Simulation summary

r2SCAN+rVV10 predicts that C₄H₅CdN₂O₄P (space group #14) has a 11 component of the elastic stiffness tensor in Voigt notation of 41.9 GPa, a 12 component of the elastic stiffness tensor in Voigt notation of 14.2 GPa, a 13 component of the elastic stiffness tensor in Voigt notation of 12.3 GPa, a 22 component of the elastic stiffness tensor in Voigt notation of 48.2 GPa, a 23 component of the elastic stiffness tensor in Voigt notation of 29.8 GPa and a 33 component of the elastic stiffness tensor in Voigt notation of 52.9 GPa.
r2SCAN+rVV10 predicts that C₁₄H₁₄S₂ (space group #4) has a 44 component of the elastic stiffness tensor in Voigt notation of 3.3 GPa, a 55 component of the elastic stiffness tensor in Voigt notation of 4.6 GPa, a 66 component of the elastic stiffness tensor in Voigt notation of 4.3 GPa, a 15 component of the elastic stiffness tensor in Voigt notation of 2.2 GPa, a 25 component of the elastic stiffness tensor in Voigt notation of 0.3 GPa and a 35 component of the elastic stiffness tensor in Voigt notation of -3.5 GPa.
r2SCAN gives Ru2Si3 (space group Pbcn) a 11 component of the elastic stiffness tensor in Voigt notation of 353 GPa, a 12 component of the elastic stiffness tensor in Voigt notation of 146 GPa, a 13 component of the elastic stiffness tensor in Voigt notation of 120 GPa, a 22 component of the elastic stiffness tensor in Voigt notation of 409 GPa, a 23 component of the elastic stiffness tensor in Voigt notation of 135 GPa and a 33 component of the elastic stiffness tensor in Voigt notation of 391 GPa.
r2SCAN+U gives CaO₁₂V₄Zn₃ (space group #2) a 11 component of the elastic stiffness tensor in Voigt notation of 345 GPa, a 12 component of the elastic stiffness tensor in Voigt notation of 163 GPa, a 13 component of the elastic stiffness tensor in Voigt notation of 150 GPa, a 22 component of the elastic stiffness tensor in Voigt notation of 354 GPa, a 23 component of the elastic stiffness tensor in Voigt notation of 139 GPa and a 33 component of the elastic stiffness tensor in Voigt notation of 360 GPa.